Calculated properties

Cu1 Mg4 Rh1 [I422, #97] by rMS-RPBEl → electronic DOS in a window of about ±0.2 eV centered on the Fermi energy 0.236 states/eV per atom
LaPt2Ag3 [P6/mmm], Y substituting for La, 1 in 6 by PBEsol → substitutional energy 0.30 eV
O7 Si2 Ti1 Y1 [C2, #5], neutral oxygen-site vacancy (site 4 of 4), 33-atom supercell by PBEsol+U → total spin moment per cell 3 Bohr magnetons, highest spin moment of any atom 0.942 Bohr magnetons
Sn3PtS8 [R-3m], sheet, 1 layer by rev-vdW-DF2 → conduction band minimum below the vacuum level 5.12 eV
Cr8 Rh1 [I4/mmm, #139] by PET-OMat-S (machine-learned potential) → elastic tensor component C44 74.97 GPa, Poisson's ratio (Hill) 0.320, polycrystalline longitudinal elastic wave velocity vl 6.350 km/s, polycrystalline transverse sound velocity 3.268 km/s, θD from the mean sound velocity 476.5 K
AgBiW2O8 [C2/m] by r2SCAN → formation enthalpy -1.89 eV atom⁻¹
Au1 Co2 Sc5 [Fmmm, #69] by LDA → electronic DOS in a window of about ±0.4 eV centered on the Fermi energy 1.118 states/eV per atom
Cu2 Ta1 Ti3 [P4/mmm, #123] by vdW-DF3-opt2 → electronic DOS in a window of about ±0.4 eV centered on the Fermi energy 1.197 states/eV per atom
C2 Ga1 Mg1 V4(11-20) [P-6m2, #187], 7.3 Å thick film by PBEsol → γ_surf 2.83 J m⁻²
ordered InP0.5Sb0.5 [P3m1, #156], silicon-on-phosphorus substitution, site fraction 1/9 by PET-OMAD-S (machine-learned potential) → substitutional energy 0.98 eV
Al2 S1 Se2 [Imm2, #44] by SCAN → hole eff. mass (directional harmonic avg.) 1.250 m_0
α-cobalt [P63/mmc, #194], zirconium on a lattice site, site fraction 1/36 by TM → electronic DOS in a window of about ±0.4 eV centered on the Fermi energy 0.949 states/eV per atom, spin polarization near the Fermi level -64.11 %, highest spin moment of any atom 1.719 Bohr magnetons
RhPt3 [I4/mmm], (100) surface, 3.9 Å film by HSE06 → calculated band gap Eg 0.00 eV
calcium nickel nitride (CaNiN) [P42/mmc, #131], phosphorus-on-nitrogen substitution, site fraction 1/8 by HSE06 → electronic DOS in a window of about ±0.4 eV centered on the Fermi energy 0.337 states/eV per atom
Cs2TlCl5 [I4mm], (100) surface, 11.6 Å film by SOGGA → conduction band minimum below the vacuum level 4.56 eV
Mo1 Rh2 [P21/m, #11] by r2SCAN → electronic DOS in a window of about ±0.4 eV centered on the Fermi energy 0.751 states/eV per atom
NiCu2Al3 [P4/mmm] by HSE06 → electronic DOS in a window of about ±0.4 eV centered on the Fermi energy 0.165 states/eV per atom
In2MnNiO6 [P21/c], (010) surface, 8.0 Å film by r2SCAN+rVV10 → γ_surf 1.81 J m⁻²
Au9Cu [P2/m] by PET-OMat-S (machine-learned potential) (remark: doubtful) → volume 17.4 Å^3/atom
Hf1 O4 Sn1 [I-4m2, #119], indium-on-hafnium substitution, site fraction 1/5 by r2SCAN → lattice parameter a 3.987 Å, unit-cell edge length c 10.54 Å, average distance from the impurity site to the 6 nearest atoms 2.168 Å, lattice volume change on a per-atom basis 0.953 %
Fe1 Pt1 Sb2 Ti2(110) [I-42d, #122], 8.5 Å thick film by r2SCAN+rVV10 → γ_surf 1.93 J m⁻²
As1 P1 Sc4 Se2 [P2/m, #10] by HSE06 → volume 19.9 Å^3/atom
N2 Te3 Y4(010) [C2/m, #12], 8.1 Å thick film by HSEsol → calculated band gap Eg 1.94 eV
V12MoW [P-1] by r2SCAN → crystallographic density Dx 7.745 g/cm^3, average distance from each atom to its closest neighbor 2.573 Å, lattice parameter a 4.990 Å, lattice parameter b 6.567 Å, unit-cell edge length c 6.576 Å, mean interatomic distance between molybdenum and its 8 nearest neighbouring atoms 2.595 Å